First-principles data

According to r2SCAN molecular dynamics, the recoil ejection of HfF3 from the surface of m-HfO2(001), bare and reconstructed, then with O replaced by 2 F at 2.8 per nm² (collective outward surface-normal recoil of 30.52 eV on HfF3 with its co-shared ligands, 4 Hf-O and 3 F-Hf substrate bonds, Hf 1.60 Å below the highest atom, 1.06 nm² cell, 0 K, one trajectory) has a HfF3 center-of-mass kinetic energy along the surface normal at 92.49 fs of 10.34 eV, a HfF3 center-of-mass kinetic energy along the surface normal at 109.76 fs of 9.14 eV, a HfF3 center-of-mass kinetic energy along the surface normal at 129.3 fs of 7.83 eV, a HfF3 center-of-mass kinetic energy along the surface normal at 148.64 fs of 6.52 eV, a HfF3 center-of-mass kinetic energy along the surface normal at 173.13 fs of 5.07 eV and a HfF3 center-of-mass kinetic energy along the surface normal at 197.13 fs of 4.01 eV.